First-principles data

We ran DFT-PBEsol on GeSc2Te4 in Cmme and found that its ΔE relative to the I-4m2 configuration is 7.850 meV atom⁻¹. We ran SevenNet-l3i5 (machine-learned potential) on In3Sb2As in C2221 and found that its ΔE relative to the I-4m2 configuration is -5.082 meV atom⁻¹. When Ga3As2Sb in C2221 is calculated with DFT (r2SCAN) (remark: doubtful: it includes the strain energy of another functional's geometry), the ΔE relative to the I-4m2 configuration is -7.286 meV atom⁻¹. We ran DFT-PBEsol on In2AlSb3 in C2221 and found that its ΔE relative to the I-4m2 configuration is -4.740 meV atom⁻¹. We ran PBE+D3(BJ) on Al2BP3 in C2221 (C2221-type ordering) (remark: doubtful: it includes the strain energy of another functional's geometry) and found that its ΔE relative to the I-4m2 configuration is -81.40 meV atom⁻¹. When ScGeSbTe4 in Cmme is calculated with MS2, the ΔE relative to the I-4m2 configuration is 17.66 meV atom⁻¹. When Ga3PSb2 in C222 is calculated with MACE-MPA-0 (machine-learned potential), the ΔE relative to the I-4m2 configuration is -11.43 meV atom⁻¹. When MoMnN in P2/c is calculated with DFT (r2SCAN) (remark: doubtful: it includes the strain energy of another functional's geometry), the ΔE relative to the I-4m2 configuration is 26.30 meV atom⁻¹.